Computed values

Q: What does DFT (PBEsol) give for La1 O8 V2 Y1 [I-4m2]?
A: The electron effective mass is 1.15 m_0.

Task: estimate the DFT (PBEsol) result for Ag1 As1 Te2 Y2 [I-4m2].
Answer: electron effective mass 1.16 m_0

Q: What does rVV10 give for Ge1 S4 Sb2 [R-3m]?
A: The electron effective mass is 0.22 m_0.

Task: estimate the DFT-LDA result for Ag2ZnSiS4 [I-4].
Answer: electron effective mass 0.19 m_0

Task: estimate the DFT-LDA result for SrSb2SnO6 [R3].
Answer: electron effective mass 0.88 m_0

Q: What does r2SCAN meta-GGA give for As1 B4 P2 Sb1 [Amm2]?
A: The electron effective mass is 0.30 m_0.

Task: estimate the optB88-vdW result for Cu2 S1 Si1 Te3 Zn1 [Cm] (remark: doubtful: the gap is so narrow that the bands may be inverted).
Answer: electron effective mass 0.07 m_0

Task: estimate the DFT (PBEsol) result for Cs2 In1 Te2 Tl1 [Pm] ((1+1) SL) (remark: doubtful: two programs disagree under PBEsol).
Answer: electron effective mass 1.37 m_0

Task: estimate the DFT-LDA result for ScC3O6H3 [R3m].
Answer: electron effective mass 1.19 m_0

Task: estimate the TASK result for Al2 Cd1 O4 [P-42m].
Answer: electron effective mass 0.42 m_0

Task: estimate the mBJ result for Sn2PbSiO8 [C2/m].
Answer: electron effective mass 0.30 m_0

Task: estimate the DFT-LDA result for Ir1 Li1 Se2 [P-3m1].
Answer: electron effective mass 0.29 m_0

Task: estimate the r2SCAN+rVV10 result for Cd1 Co1 S2 [P-4m2] (remark: not the ground state).
Answer: electron effective mass 0.95 m_0

Task: estimate the r2SCAN+rVV10 result for Be4 Mg2 S3 Se3 [P3m1].
Answer: electron effective mass 0.66 m_0

Q: What does r2SCAN meta-GGA give for Cu4 Ge1 Mg2 S8 Si1 [Pm]?
A: The electron effective mass is 0.35 m_0.

Q: What does mTASK give for Hf1 S7 Se1 Sn3 [P3m1]?
A: The electron effective mass is 0.59 m_0.

Task: estimate the DFT (PBEsol) result for K2 Li4 P1 Sb1 [Pmm2].
Answer: electron effective mass 0.27 m_0

Task: estimate the r2SCAN meta-GGA result for Cu2Au2SnPbO4 [C2].
Answer: electron effective mass 0.44 m_0

Q: What does r2SCAN meta-GGA give for Cd1 Hg1 Mg2 S2 Se2 [Pmm2]?
A: The electron effective mass is 0.18 m_0.

Q: What does HSE06 hybrid DFT give for Be2 Cd1 Te6 Zn3 [P3m1]?
A: The electron effective mass is 0.15 m_0.

Task: estimate the rVV10 result for Mg1 Te4 Y2 [R-3m].
Answer: electron effective mass 0.39 m_0

Q: What does r2SCAN meta-GGA give for Hf2 N2 Te1 [Immm] (remark: doubtful)?
A: The electron effective mass is 0.39 m_0.

Task: estimate the HLE16 result for Bi2 Ge2 S5 [P-3m1].
Answer: electron effective mass 0.31 m_0

Q: What does DFT (PBEsol) give for Na2YSbTe4 [P2/m] (remark: doubtful)?
A: The electron effective mass is 0.18 m_0.